Computed values

Crystal & System & Method & Remark & Result \\
\hline
Si(111) covered by 1 ML H (one per top Si atom) & etch step (*Si)SiH3 + H2O(g) → *SiH + SiH3(OH)(g) (H2O breaking the last Si-Si back bond), 1.15 nm^2 surface supercell & r²SCAN+rVV10 & - & new Si–H bond length in the product 1.50 Å \\
hydroxylated monoclinic ZrO2(-111) facet bearing 4.5 bridging OH groups per square nanometer & tetrakis(dimethylamido)zirconium adsorbed on a full inhibitor layer of bis(dimethylamino)dimethylsilane (bound by SiMe2(NMe2)2 + H* → SiC4H12N* + C2H7N; 2.3 per nm²), less one molecule per cell,, simulation cell cross-section 1.33 nm² & transition-state theory on optB88-vdW//r²SCAN+rVV10 & not checked against measurements; with estimated vibrations & activation energy of non-dissociative desorption at 250 °C (Arrhenius) 1.97 eV; log10 of the rate coefficient for molecular desorption in s⁻¹ at 150 °C 1.8; log10 of the rate coefficient for molecular desorption in s⁻¹ at 250 °C 6.3; log10 of the rate coefficient for molecular desorption in s⁻¹ at 350 °C 9.3 \\
an isolated pair of neutral Xe and Ba atoms & lowest electronic state found, relative to the separate atoms & scalar-relativistic r²SCAN & not checked against measurements & interaction potential at an internuclear distance of 1.4 Å 94.77 eV; interaction potential at an internuclear distance of 1.5 Å 69.80 eV; interaction potential at an internuclear distance of 1.6 Å 51.74 eV; interaction potential at an internuclear distance of 1.8 Å 28.12 eV; interaction potential at an internuclear distance of 2 Å 15.06 eV; interaction potential at an internuclear distance of 2.2 Å 8.083 eV \\
the reaction BO* → B* + O* on Rh(111) & - & RPBE//rev-vdW-DF2 & - & activation energy from the adsorbed reactant 2.53 eV \\
amorphous hydrogenated carbon (a-C:H) containing 36 at.% hydrogen (C96H54 model) & one triplet O2 molecule, lowest-energy interstitial site of one cell, centre 2.63 Å from the nearest pristine host atom, shortest contact with the host O···H 2.55 Å, static configuration & r²SCAN+rVV10 & the glass is a bond-switching model; the search can miss sites where the gas takes an electron or reacts; another electronic state may be lower & highest harmonic frequency of the guest (host atoms fixed) 1520 1/cm; guest harm. vib. freq. (2nd highest, glass fixed) 80 1/cm; ω_harm of the guest (3rd highest mode, fixed host) 70 1/cm; 4th highest harmonic eigenfrequency of the guest with the glass immobilised 60 1/cm; 5th highest harmonic eigenfrequency of the guest with the glass immobilised 50 1/cm; 6th highest harmonic eigenfrequency of the guest with the glass immobilised 30 1/cm \\
bare anatase TiO2(101) & ordered monolayer of the sulfonic acid C4H10O3S (R-SO3H → RSO3* + H*, R = butyl, H* on a surface anion) & optB88-vdW on rev-vdW-DF2 geometries & this kind of calculation missed its lab check & surface coverage that minimizes the energy per molecule (out of 2.58, 3.45 and 5.17) 2.58 molecules/nm² \\
amorphous SiO2 slab bearing 4.1 surface Si-CH3 groups per nm² & butanethiol adsorbed, simulation cell cross-section 1.45 nm² & transition-state theory on HSE06-D3(BJ)//r²SCAN+rVV10 & not checked against measurements; one patch of a glass that a learned potential made; the slab may have a lower form & activation energy of non-dissociative desorption at 250 °C (Arrhenius) 0.60 eV; log10 of the rate coefficient for molecular desorption in s⁻¹ at 150 °C 9.6; log10 of the rate coefficient for molecular desorption in s⁻¹ at 250 °C 11.0; log10 of the rate coefficient for molecular desorption in s⁻¹ at 350 °C 11.9; log10 of the rate coefficient for molecular desorption in s⁻¹ at 450 °C 12.6 \\
dissociation of adsorbed SiI2CH2CHCH2 into adsorbed SiICH2CHCH2 and an adsorbed I atom on Ni-terminated δ-Ni2Si(100) (axes b < a < c) & - & RPBE//rev-vdW-DF2 & not checked against measurements & reaction energy relative to isolated adsorbed species, without coadsorbate interactions -0.33 eV \\